Calculated properties

Task: estimate the DFT (r2SCAN) result for K3V(O2)4 [I-42m].
Answer: average Bader volume of K 18.8 Å³, average Bader volume of V 6.2 Å³ and average Bader volume of O 13.5 Å³

Task: estimate the r2SCAN shifted to the HSE06 gap result for Rb2MnFeH6 [P-3m1, #164].
Answer: direct optical absorption onset E_onset at 1 μm⁻¹ 3.16 eV, calculated blueshift of the absorption onset from the bandgap 0.19 eV, direct optical absorption onset E_onset at 10 μm⁻¹ 3.42 eV, α at 589 nm (direct transitions only) 0.00 per μm and ideal solar cell efficiency for a 0.5 μm thick absorber with direct absorption only 2.9 %

Task: estimate the r2SCAN+rVV10 result for Rb2CuBr2Cl2 [Cmce, #64].
Answer: electron effective mass for density of states calculations 12 m_0, N_C (300 K) 1.1e+21 cm⁻³, energy of the next same-spin conduction band above the lowest conduction band 0.00 eV, hole effective mass m_h* 1.3 m_0, hole density-of-states effective mass 1.5 m_0 and 300 K effective density of valence-band states N_V 4.7e+19 cm⁻³

Task: estimate the DFT (r2SCAN) result for Ni2Pt [C2/m, #12].
Answer: d_NN(Ni–Pt) 2.53 Å

Task: estimate the r2SCAN+rVV10 shifted to the HSE06 gap result for Cd4TeSeS2 [I-42m].
Answer: calculated blueshift of the absorption onset from the bandgap 0.04 eV, direct optical absorption onset E_onset at 10 μm⁻¹ 3.13 eV, α at 589 nm (direct transitions only) 5.0 per μm and ideal solar cell efficiency for a 0.5 μm thick absorber with direct absorption only 28.7 %

Q: What does hybrid DFT (HSE06) give for Sr2PdSb2 [C2/m, #12]?
A: The calculated E_g is 0.00 eV.

Task: estimate the r2SCAN+rVV10 result for InHS [C2/m, #12].
Answer: shortest H–H bond length 0.75 Å and d_NN(In–S) 2.52 Å

Task: estimate the r2SCAN+rVV10 result for RbTl2Sn2Cl7 [Imm2].
Answer: principal component of the electric field gradient at the tin site -11.7 ×10²¹ V/m² and electric field gradient asymmetry η at the tin nucleus 0.36

Task: estimate the r2SCAN+rVV10 result for C14H20O3 [P-1, #2].
Answer: calculated smallest direct gap 4.68 eV

Task: estimate the DFT (r2SCAN) result for Ca2PdGa3 [P6_3/mmc, #194].
Answer: width of the hyperbolic region 0.00 eV and average interband ε₂ between 800 and 2500 nm 36

Q: What does DFT (r2SCAN) give for Cs3Ag(PO4)2 [C2/m, #12]?
A: The d_NN(P–O) is 1.50 Å, the d_NN(Ag–O) is 2.00 Å and the d_NN(Cs–O) is 2.98 Å.

Task: estimate the DFT (r2SCAN) result for Y2Ir3Si [P6_3/mmc, #194].
Answer: reflectance at a wavelength of 450 nm 53 %, reflectance at a wavelength of 550 nm 48 %, reflectance at a wavelength of 633 nm 49 % and reflectance at a wavelength of 650 nm 50 %

Task: estimate the DFT (r2SCAN) result for La2MgCo2 [Cmmm, #65] (remark: metallic, and in good metals electrons carry most of the heat).
Answer: Pugh ratio (K/G) 2.10, longitudinal wave speed c_L 3.56 km/s, shear-wave speed c_s 1.92 km/s, average acoustic velocity 2.14 km/s, T_D 219 K and κ_L,min 0.49 W/(m K)

Task: estimate the DFT (r2SCAN) result for SrCaCuO3 [Imm2, #44].
Answer: energy offset ΔE to the next same-spin valence band 0.98 eV

Q: What does r2SCAN+U give for CuMg30ZnO32 [P4/mmm, #123]?
A: The principal component of the electric field gradient at the copper site is 25.6 ×10²¹ V/m², the electric field gradient asymmetry η at the copper nucleus is 0.00, the abs(C_Q) for Cu is 136 MHz, the frequency of the uppermost Cu NQR line is 68.0 MHz, the principal component of the electric field gradient at the zinc site is 4.29 ×10²¹ V/m² and the electric field gradient asymmetry η at the zinc nucleus is 0.00.

Q: What does r2SCAN+rVV10 give for Ba2SrThTe7 [Imm2]?
A: The principal component of the electric field gradient at the barium site is 2.75 ×10²¹ V/m², the electric field gradient asymmetry η at the barium nucleus is 0.48, the abs(C_Q) for Ba is 15.7 MHz, the frequency of the uppermost Ba NQR line is 8.16 MHz, the principal component of the electric field gradient at the strontium site is 0.89 ×10²¹ V/m² and the electric field gradient asymmetry η at the strontium nucleus is 0.87.